Computed values

gas-phase dissociative electron attachment e⁻ + Ta(NEt)Cl3 → Ta(NEt)Cl2⁻ + Cl by CCSD(T)//ωB97X-D3(BJ) (remark: not checked against measurements) → 0 K thermochemical threshold energy 3.32 eV
Pd2Al3 (P-3m1), free-standing 0.49 nm diameter [2-1-10] nanowire, 5 atoms per repeat, as Al3Pd2 by PBEsol on rescaled r²SCAN geometries (remark: not checked against measurements; partly reconstructed from the ideal cut) → excess energy with respect to bulk at 0 K 1.434 eV atom⁻¹, effective surface energy γ_eff at 0 K (excess energy per nominal area) 1.78 J m⁻²
atomic Si adsorbed on Si-terminated Mo3Si(110) precovered with 17.7 Si per nm², surface cell area 1.35 nm² by optB88-vdW//rev-vdW-DF2 (remark: the same calculation in rev-vdW-DF2 missed its lab check on clean surfaces; the surface itself rearranges; the search may have missed a lower arrangement of the layer) → reaction energy of formation from gaseous SiH4 and gaseous H2 -0.05 eV, ΔΔE_ads vs. clean surface (positive = weaker binding) 0.33 eV
N_O defect in a-In-Ga-O (In/Ga = 1/5), O site, originally CN = 3 with r(O–Ga) = 1.86, 1.89 Å and r(O–In) = 2.08 Å by HSE06 (relaxed in HSE06) (remark: a learned potential made the glass; not checked against measurements, and a related check on crystals missed; one site in one model; includes a lasting rearrangement of the glass) → effective U of the defect 1.11 eV